Calculated properties

Calculations on the (100) surface of double perovskite Sr2InReO6 with r2SCAN yield an ionization potential of 3.6 eV.
With r2SCAN, we obtain for the (210) surface of C15b Laves phase CaMgNi4 a surface energy of 1.6 J/m2.
Calculations on Sr2V3O9 (space group Cc, #9) with r2SCAN+U+rVV10 yield a bulk modulus of 95 GPa.
With r2SCAN, we obtain for the (10-10) surface of Hf3Al (space group P63/mmc, #194) a work function of 3.5 eV.
With r2SCAN, we obtain for the (321) surface of Nb4MoSn2Si (space group I4/mcm) a surface energy of 1.9 J/m2.
With HSE06, we obtain for AgCd2InS4 (space group I-42m, #121) a formation energy of -0.7 eV/atom.
Calculations on Li2Ga2GeS6 (space group Fdd2) with r2SCAN yield a volume of 22 Å³/atom.
As measured, LiBeP (P4/nmm) has a density of 1.98 g/cm³ (anti-PbFCl type). Calculations on LiBeP (space group P4/nmm, #129) with r2SCAN yield a density of 1.99 g/cm³, an energy above competing phases of -128 meV/atom and a cohesive energy of 3.59 eV/atom.
Calculations on SrRh4Bi12 (space group Im-3, #204) with r2SCAN+rVV10 yield a bulk modulus of 81 GPa.
With r2SCAN, we obtain for the (01-15) surface of Mn3Fe3Si2 (space group R3m, #160) a surface energy of 2.0 J/m2.
With r2SCAN+rVV10, we obtain for CsPrSe2 (space group R-3m, #166) a volume of 35 Å³/atom.
With PBEsol, we obtain for ZrCoGa5 (space group P4/mmm, #123) a bulk modulus of 120 GPa.
As measured, GaN (P63mc) has a formation enthalpy of -160 kJ/mol. Calculations on cubic gallium(III) nitride (without spin polarization) with r2SCAN yield a formation energy of -0.6 eV/atom.
Calculations on CdZn4Se5 (space group I-4m2, #119) with a search for surface states (r2SCAN+rVV10) (remark: may differ on a face or cut of like energy) yield a calculated semilocal surface band gap of 1.59 eV.
Calculations on BaAl4 (space group I4/mmm, #139) with r2SCAN yield a magnetic moment of 0.0 μB/atom.
Calculations on Sr3Pd2Bi3 (space group Cmcm) with r2SCAN yield a magnetic moment of 0.0 μB/atom.
With r2SCAN, we obtain for Ti4NbC4 (space group C2/m, #12) a mean surface energy of the equilibrium shape of 2.055 J/m², a share of the equilibrium shape on its main form of face of 65 %, a flatness of the equilibrium shape of 1.05, an elongation of the equilibrium shape of 1.04, a sphericity of the equilibrium shape of 0.83 and a formation energy of a 5 nm particle of -0.708 eV per atom.
With G0W0@r2SCAN, before the exciton, we obtain for YSc3O6 (space group Ia-3, #206) a calculated band gap by G0W0, before the exciton of 6.25 eV.
With r2SCAN, we obtain for Cu3Sn (space group Cmcm, #63) an elongation of the equilibrium shape of 1.13, a flatness of the equilibrium shape of 1.03, a share of the equilibrium shape on its main form of face of 27 %, a mean surface energy of the equilibrium shape of 1.011 J/m², a formation energy of a 5 nm particle of 0.144 eV per atom and a sphericity of the equilibrium shape of 0.93.
With r2SCAN, we obtain for ZrSiS (space group P4/nmm) a formation energy of -1.4 eV/atom.
Calculations on Sr4Cu2O7 (space group P21/c, #14) with r2SCAN yield an elongation of the equilibrium shape of 1.2, a flatness of the equilibrium shape of 1.262, a share of the equilibrium shape on its main form of face of 39 %, a mean surface energy of the equilibrium shape of 0.87 J/m², a formation energy of a 5 nm particle of -2.092 eV per atom and a sphericity of the equilibrium shape of 0.85.
With HSE06, we obtain for KBiMgCl6 (space group P-31c, #163) a calculated band gap of 5.0 eV.
With r2SCAN+rVV10, we obtain for the (101) surface of Li2PtF6 (space group P42/mnm) (remark: about 1.2 eV more on a face of like energy) a semilocal electron affinity of 4.66 eV and a semilocal ionisation energy of 7.76 eV.
With HSEsol, we obtain for Bi8Al16PoSe31 (space group P1, #1) a density of 5.23 g/cm³ and an energy above competing phases of 11 meV/atom.